Simulation summary

According to r2SCAN+rVV10 shifted to the HSE06 gap, RbPuH<sub>2</sub>Cl<sub>8</sub> [P-1] has a calculated E<sub>onset</sub> − E<sub>g</sub> of 0.36 eV, a direct absorption edge (α = 10 μm⁻¹) of 2.96 eV, a direct optical absorption coefficient α at λ = 589 nm of 0.00 per μm and a photovoltaic efficiency limit of a 0.5 μm film from direct optical transitions of 11.1 %. At the r2SCAN meta-GGA level, CaAu<sub>2</sub>Sn [Fm-3m] shows a distance between the nearest gold and tin atoms of 3.04 Å and a distance between the nearest calcium and gold atoms of 3.04 Å.